Computed values

formula  space group  system  theory  result
tetragonal Ta₃Mo₂  I4/mmm  -  DFT (PBEsol)  heat of formation -0.17 eV atom⁻¹
orthorhombic Sr₂HgAsSb  Cmc2₁  (100) facet, 4.6 Å film  sX-LDA  computed VBM–CBM gap 0.41 eV
Lu2TlF7  Cmmm  (100) surface, 6.9 Å film  hybrid DFT (HSE06)  CBM depth below vacuum 2.14 eV
Co2Cu5  Immm  (100) surface, 6.1 Å film  DFT (r2SCAN)  mean nearest-neighbour (NN) spacing 2.434 Å; slab thickness d between the centres of the outermost atoms 4.898 Å; smallest interatomic separation 2.334 Å
VPtSe₄  -  Nb_V in a sheet, 1 in 6  DFT (r2SCAN)  total spin magnetic moment of the cell 6 μ_B; highest spin moment of any atom 1.535 μ_B
Pd5Au2Te  C2/m  Ag substituting for Pd (next to 8 Pd and 4 Te), 1 in 20  SOGGA  density of states within about 0.4 eV of the Fermi energy 0.596 states/eV per atom
monoclinic Co₇Ge₃  C2/m  (110) facet, 14.3 Å film  DFT (PBEsol)  density of states within about 0.2 eV of the Fermi energy 1.181 states/eV per atom; spin polarization ratio near the Fermi energy -45.59 %; highest spin moment of any atom 1.430 μ_B
cubic HfRhPdSn  F-43m  (110) facet, 4.6 Å film  DFT (PBEsol)  work function Φ 4.15 eV